Calculated properties

When Ti5Mo in P-3m1 is calculated with DFT (PBEsol), the density of electronic states g(E) within roughly 0.2 eV on either side of the Fermi level is 1.816 states/eV per atom, the direction-averaged Drude plasma frequency is 4.208 eV, the bare in-plane plasma frequency ω_p,ab is 4.233 eV, the intraband plasma frequency ω_p (E ∥ c) is 4.157 eV, the orientation-averaged ρλ product is 7.435 10⁻¹⁶ Ω m² and the basal-plane ρλ is 7.177 10⁻¹⁶ Ω m².
We ran DFT-LDA on Cu3SbS4 in P-43m and found that its density of electronic states g(E) within roughly 0.2 eV on either side of the Fermi level is 0.254 states/eV per atom.
When LaZnN in P42/mmc is calculated with HSE06 hybrid DFT, the density of electronic states g(E) within roughly 0.2 eV on either side of the Fermi level is 0.431 states/eV per atom.
When CaAg3Si2 in Cmmm (keeping the CaAg3Ga2 lattice) is calculated with optB88-vdW, the density of electronic states g(E) within roughly 0.2 eV on either side of the Fermi level is 0.371 states/eV per atom.
When VMoP2 in Imm2 is calculated with r2SCAN meta-GGA, the density of electronic states g(E) within roughly 0.2 eV on either side of the Fermi level is 0.509 states/eV per atom, the average v_F is 3.857 10⁵ m/s, the direction-averaged Drude plasma frequency is 4.054 eV and the orientation-averaged ρλ product is 13.00 10⁻¹⁶ Ω m².
We ran DFT-LDA on Zr2Ni2Ga in Cmmm and found that its density of electronic states g(E) within roughly 0.2 eV on either side of the Fermi level is 0.802 states/eV per atom.
We ran PBEsol+SOC on Ti3ReAu2 in P4/mmm and found that its density of electronic states g(E) within roughly 0.2 eV on either side of the Fermi level is 0.820 states/eV per atom, its largest atomic spin magnetic moment is 0.682 Bohr magnetons and its magnitude of the largest atomic orbital magnetic moment is 0.025 Bohr magnetons.
We ran WC on BaSrPdAg in F-43m and found that its density of electronic states g(E) within roughly 0.2 eV on either side of the Fermi level is 0.534 states/eV per atom and its average v_F is 5.664 10⁵ m/s.
When Rh2CuIn3 in Cmmm is calculated with DFT-LDA, the density of electronic states g(E) within roughly 0.2 eV on either side of the Fermi level is 0.452 states/eV per atom.
We ran HSE06 hybrid DFT on Ru2Si in Fm-3m and found that its density of electronic states g(E) within roughly 0.2 eV on either side of the Fermi level is 0.815 states/eV per atom and its average v_F is 6.051 10⁵ m/s.
When MoNiCuAl in F-43m (keeping the TiNiCuAl lattice) is calculated with HLE17, the density of electronic states g(E) within roughly 0.2 eV on either side of the Fermi level is 0.539 states/eV per atom, the average v_F is 2.031 10⁵ m/s, the spin polarization near E_F is 54.85 % and the largest atomic spin magnetic moment is 1.592 Bohr magnetons.
When VCoSi in P63mc is calculated with DFT-LDA, the density of electronic states g(E) within roughly 0.2 eV on either side of the Fermi level is 0.319 states/eV per atom.
We ran DFT (PBEsol) on PtAl3 in Cmcm and found that its density of electronic states g(E) within roughly 0.2 eV on either side of the Fermi level is 0.282 states/eV per atom.
We ran DFT-LDA on Pd3NiSi2 in P-4m2 (remark: doubtful) and found that its density of electronic states g(E) within roughly 0.2 eV on either side of the Fermi level is 0.542 states/eV per atom.
When Hf3Al2B4 in R32 (uniaxial strain ∥ [1-100]: +1.6%, transverse dimensions constant) is calculated with r²SCAN+SOC, the density of electronic states g(E) within roughly 0.2 eV on either side of the Fermi level is 0.113 states/eV per atom, the energy difference ΔE with respect to the unstrained lattice is 3.460 meV/atom and the uniaxial tensile stress (negative in compression) is 5.470 GPa.
We ran AM05 on V4Mo in R-3m (under an applied pressure of 4 GPa) and found that its density of electronic states g(E) within roughly 0.2 eV on either side of the Fermi level is 1.356 states/eV per atom.
When YScInGa in F-43m is calculated with r2SCAN meta-GGA, the density of electronic states g(E) within roughly 0.2 eV on either side of the Fermi level is 0.501 states/eV per atom and the average v_F is 4.179 10⁵ m/s.
We ran vdW-DF on Sr2ZrFeO6 in Fm-3m and found that its density of electronic states g(E) within roughly 0.2 eV on either side of the Fermi level is 0.406 states/eV per atom, its spin polarization near E_F is -99.89 % and its largest atomic spin magnetic moment is 1.721 Bohr magnetons.
We ran DFT-LDA on Hf3Te2 in I4/mmm and found that its density of electronic states g(E) within roughly 0.2 eV on either side of the Fermi level is 0.542 states/eV per atom.
When ScCoFeGe2 in I-4m2 is calculated with HSE06 hybrid DFT, the density of electronic states g(E) within roughly 0.2 eV on either side of the Fermi level is 0.321 states/eV per atom, the Hill shear modulus is 75.61 GPa, the Young's modulus E in the Hill approximation is 194.7 GPa, the C11 is 258.1 GPa, the C12 is 98.02 GPa and the C13 is 99.50 GPa.
We ran HSE12s on Au2SnSb in R-3m ((11-20) plane strained biaxially by +1.5%, remaining dimensions unchanged) and found that its density of electronic states g(E) within roughly 0.2 eV on either side of the Fermi level is 0.401 states/eV per atom, its average v_F is 10.84 10⁵ m/s, its energy difference ΔE with respect to the unstrained lattice is 5.400 meV/atom and its direction-averaged in-plane stress σ_ip (positive for tension) is 2.347 GPa.
When MgScPt in I4mm is calculated with HSE06 hybrid DFT, the density of electronic states g(E) within roughly 0.2 eV on either side of the Fermi level is 0.217 states/eV per atom, the average v_F is 7.620 10⁵ m/s, the Hill shear modulus is 43.07 GPa, the Young's modulus E in the Hill approximation is 110.8 GPa, the C11 is 138.5 GPa and the C12 is 91.39 GPa.
We ran DFT (PBEsol) on Mo3Co2Ni in P-6m2 and found that its density of electronic states g(E) within roughly 0.2 eV on either side of the Fermi level is 1.036 states/eV per atom, its spin polarization near E_F is -8.41 % and its largest atomic spin magnetic moment is 0.444 Bohr magnetons.
When Sb3Te2 in R-3m is calculated with HSE06 hybrid DFT, the density of electronic states g(E) within roughly 0.2 eV on either side of the Fermi level is 0.548 states/eV per atom.
When InSn2Sb in R3m is calculated with HSE06 hybrid DFT, the density of electronic states g(E) within roughly 0.2 eV on either side of the Fermi level is 0.416 states/eV per atom and the average v_F is 10.57 10⁵ m/s.
When Pd in Fm-3m (+0.75% biaxial strain in the (111) plane) is calculated with HSE06 hybrid DFT, the density of electronic states g(E) within roughly 0.2 eV on either side of the Fermi level is 1.500 states/eV per atom and the average v_F is 3.749 10⁵ m/s.
When NbAg2 in P6/mmm (under an applied pressure of 12 GPa) is calculated with HSE06 hybrid DFT, the density of electronic states g(E) within roughly 0.2 eV on either side of the Fermi level is 0.188 states/eV per atom and the average v_F is 7.139 10⁵ m/s.
We ran DFT-LDA on VRu2Si in Fm-3m (at 2.5 GPa) (remark: not the ground state) and found that its density of electronic states g(E) within roughly 0.2 eV on either side of the Fermi level is 1.036 states/eV per atom, its average v_F is 1.902 10⁵ m/s, its spin polarization near E_F is 42.51 % and its largest atomic spin magnetic moment is 0.547 Bohr magnetons.
We ran optB86b-vdW on Ta4Pt3 in P6/mmm and found that its density of electronic states g(E) within roughly 0.2 eV on either side of the Fermi level is 0.579 states/eV per atom.
We ran DFT (PBEsol) on LuAu4 in I4/mmm (keeping the LaAu4 lattice) and found that its density of electronic states g(E) within roughly 0.2 eV on either side of the Fermi level is 0.428 states/eV per atom.
When Co3InN in Pm-3m is calculated with DFT (PBEsol), the density of electronic states g(E) within roughly 0.2 eV on either side of the Fermi level is 0.651 states/eV per atom, the spin polarization near E_F is -30.30 % and the largest atomic spin magnetic moment is 0.844 Bohr magnetons.
When CuRh2Pt in I4/mmm (keeping the IrRh2Pt lattice) is calculated with DFT (PBEsol), the density of electronic states g(E) within roughly 0.2 eV on either side of the Fermi level is 1.127 states/eV per atom, the average v_F is 2.641 10⁵ m/s, the direction-averaged Drude plasma frequency is 4.366 eV, the bare in-plane plasma frequency ω_p,ab is 4.906 eV, the intraband plasma frequency ω_p (E ∥ c) is 3.008 eV and the orientation-averaged ρλ product is 9.736 10⁻¹⁶ Ω m².